Simulation summary

With r2SCAN, we obtain for PdPtNi2GeSi (P4mm) a DOS near EF (about ±0.4 eV) of 0.201 states/eV per atom. Calculations on Ga₂Ir₄ZrHf (Cmmm) with r2SCAN yield a DOS near EF (about ±0.4 eV) of 0.225 states/eV per atom, a maximum zone-centre phonon frequency ω_max of the modelled cell of 264.0 1/cm and a mixing enthalpy with respect to I4/mmm HfIr₂Ga and I4/mmm ZrIr₂Ga of 0.300 meV/atom. With PBEsol, we obtain for Pt₃MgSe₈ (R3̄m) a DOS near EF (about ±0.4 eV) of 0.447 states/eV per atom. With LDA, we obtain for W₂Ca₃N₆ (I4/mmm) (-3.6% isotropic strain within the (001) plane) a DOS near EF (about ±0.4 eV) of 0.108 states/eV per atom. Calculations on Ga₇NSb₆ (I4̄m2) (lattice parameters set to Ga₇NAs₆ values) with HSE06 yield a DOS near EF (about ±0.4 eV) of 0.054 states/eV per atom. Calculations on zirconium dialuminide (P6/mmm) with r2SCAN yield a DOS near EF (about ±0.4 eV) of 0.404 states/eV per atom and a maximum zone-centre phonon frequency ω_max of the modelled cell of 432.0 1/cm. With r2SCAN+SOC, we obtain for Sn₆AuNi₅ (R3̄) (-2.25% isotropic strain within the (0001) plane) a DOS near EF (about ±0.4 eV) of 0.452 states/eV per atom. Calculations on Cu₃SrS₄ (Cmmm) with LDA+U yield a DOS near EF (about ±0.4 eV) of 0.331 states/eV per atom. With r2SCAN+SOC, we obtain for Ag₂B (Pnnm) (lattice parameters set to Pd₂B values) a DOS near EF (about ±0.4 eV) of 0.454 states/eV per atom. With LDA, we obtain for TiScSi (P4/nmm) a DOS near EF (about ±0.4 eV) of 0.950 states/eV per atom. Calculations on La₂PSb (R3̄m) with rev-vdW-DF2 yield a DOS near EF (about ±0.4 eV) of 0.231 states/eV per atom. With HSE06, we obtain for YFeC (P4/nmm) a DOS near EF (about ±0.4 eV) of 0.422 states/eV per atom.